Computed values

compound; symmetry; system; theory; calculated widest gap near the Fermi level [eV]; calculated gap between filled and empty levels [eV]
tetragonal RbMg4Sb3; #123; neutral Mg-site vacancy, supercell of 32 atoms; hybrid DFT (HSE06); 1.080; 0.000
monoclinic ordered Hg0.6Zn0.4Se; #8; -; hybrid DFT (HSE06); 0.622; 0.622